Calculated properties

* Hf₄CN₃ (11-20) surface (P-3m1), 7.9 Å slab: r²SCAN E_vac − E_F 3.91 eV
* lanthanum gold antimonide (LaAuSb) (P6₃/mmc), point defect Cd_Sb, 1 of 12 replaced: GGA-PBEsol calculated HOMO-LUMO gap 0.000 eV
* Ga₂NAs (11-20) surface (R3m), 5.4 Å slab: LDA valence band maximum below the vacuum level 5.16 eV
* Y₈NSe₃S₃ (R-3m), neutral point defect S_Se, 30 atoms/cell: r²SCAN average outward breathing displacement of the defect's nearest neighbours -0.070 Å, maximum host-atom displacement Δr_max 0.083 Å
* magnesium zinc selenide (MgZn₃Se₄) (P-43m), neutral point defect V_Se, relative to the pure elements, supercell of 32 atoms: WC (remark: doubtful: it includes the strain energy of another functional's geometry) ΔE_f 3.63 eV
* Ir4Co (I4/m): SCAN+rVV10 magnetization M 0.45 μB per atom
* Ba₂IrCuS₅O (Cm): GGA-PBEsol average nearest-neighbor distance for oxygen atoms 1.850 Å, average nearest-neighbor distance for sulfur atoms 2.252 Å
* zinc-blende GaSb (F-43m), Rh substituting for Ga, 1 in 16: GGA-PBEsol (remark: doubtful: the moment doesn't fit the electron count, so bands are partly filled on this k-mesh) calculated HOMO-LUMO gap 0.000 eV
* Au3Ag5In4 (P3m1), neutral Au-on-Ag antisite (next to 6 Ag and 6 In), 48-atom cell, from the pure elements: HSE (remark: doubtful: it includes the strain energy of another functional's geometry) ΔE_f -0.27 eV
* potassium sodium oxide (K₅Na₃O₄) (Imm2): r²SCAN ΔE_f -1.18 eV atom⁻¹
* TaNb2VN4 (P-6m2), W substituting for V, 1 in 4: MS-PBEl (remark: doubtful: it includes the strain energy of another functional's geometry) substitution energy E_sub 1.49 eV
* scandium silver germanide (ScAgGe) (P-62m): r2SCAN+SOC density of states within about 0.4 eV of the Fermi energy 0.205 states/eV per atom
* intermetallic ReW₂Ni₁₂ (I4/m): MACE-MPA-0 (machine-learned potential) volume per atom 11.7 Å³ per atom
* intermetallic NiSn₆Bi (C2/m): SG4 density of states within about 0.4 eV of the Fermi energy 0.483 states/eV per atom
* intermetallic Mg₁₄YSc (P4/mmm), neutral point defect Hᵢ, 64 atoms/cell: LDA density of states within about 0.4 eV of the Fermi energy 0.460 states/eV per atom
* BaSrCa₂Sb₂O (Imm2): GGA-PBEsol ΔE_f -1.64 eV atom⁻¹
* NiTeO₄ (P-1), neutral point defect Oᵢ, 36 atoms/cell: HLE17 total spin magnetic moment of the cell 0.000 Bohr magnetons, max. atomic spin moment m_s 1.613 Bohr magnetons
* yttrium scandium copper telluride (YScCu₂Te₄) (P2/m), point defect Ti_Y, 1 of 4 replaced: r²SCAN lattice constant a 6.847 Å, lattice constant b 4.237 Å, unit-cell parameter c 7.378 Å, ⟨d_NN⟩ (dopant site, 6-fold coordination) 2.906 Å, change in average atomic volume -2.189 %
* Mn₆SiGe (P4/mmm): RPA@PBEsol (remark: doubtful: it includes the strain energy of another functional's geometry) ΔH_mix relative to Mn₃Ge (Fm-3m) and Mn₃Si (Fm-3m) 13.48 meV atom⁻¹
* copper arsenide (Cu₄As) (I4/m), (110) face, 4.1 Å slab: r²SCAN calculated VBM–CBM gap 0.00 eV
* V3B4 (C2/m): HISS density of states within about 0.4 eV of the Fermi energy 0.276 states/eV per atom
* barium magnesium silicide (BaMgSi) (Pnma), (010) face, 7.1 Å slab: HSE valence band maximum below the vacuum level 3.11 eV
* natisite-type Na₂TiGeO₅, point defect In_Ge, 1 of 4 replaced: r2SCAN+D3(BJ)-ATM calculated largest E_g near the Fermi energy 3.937 eV, calculated HOMO-LUMO gap 0.000 eV
* intermetallic TaCu (101) surface (P4/nmm), 10.4 Å slab: r2SCAN+SOC (remark: doubtful: it includes the strain energy of another functional's geometry) surface energy γ 2.51 J/m2
* CdGa₄P₄S (Cm), point defect Hg_Ga (site 2 of 4), 1 of 12 replaced: r²SCAN lattice constant a 6.756 Å, lattice constant b 3.901 Å, unit-cell parameter c 16.42 Å, ⟨d_NN⟩ (dopant site, 4-fold coordination) 2.527 Å, change in average atomic volume 1.494 %
* calcium indium nitride (CaInN) (P4/nmm): PET-OMat-S (machine-learned potential) elastic constant C44 53.32 GPa, Poisson's ratio (Voigt–Reuss–Hill average) 0.233, longitudinal wave velocity of the polycrystalline aggregate 5.077 km/s, v_t (polycrystal) 2.996 km/s, θ_D from the mean sound velocity 372.0 K
* Co2Ag3Al3 (Cm), (010) surface, 4.3 Å film: HSE03 calculated VBM–CBM gap 0.00 eV
* Sn4S3Se3Te2 (Pm), P substituting for S (site 3 of 3), 1 in 6: LDA density of states within about 0.4 eV of the Fermi energy 0.248 states/eV per atom
* scandium tungsten antimonide (Sc₆WSb₂) (P31m), point defect Zr_Sc (11-fold site), 1 of 18 replaced: r²SCAN lattice constant a 7.609 Å, unit-cell parameter c 4.107 Å, ⟨d_NN⟩ (dopant site, 11-fold coordination) 3.238 Å, change in average atomic volume -0.421 %
* copper silicide (Cu₃Si₂) (R-3m), neutral point defect V_Cu (next to 6 Cu and 6 Si), Si-rich limit, 35-atom supercell: r²SCAN ΔE_f 0.63 eV
* NbWSe₂Te₂ (Cm), point defect Bi_Se (site 1 of 4), Bi doping level: 25%: rev-vdW-DF2 (remark: doubtful: the average over energy may be far from the value at the Fermi level itself, and can even change the other way) density of states within about 0.4 eV of the Fermi energy 0.637 states/eV per atom
* Sr₂H₃B₅O₁₁ (C2), neutral point defect Bᵢ, 42 atoms/cell: HSE maximum host-atom displacement Δr_max 1.578 Å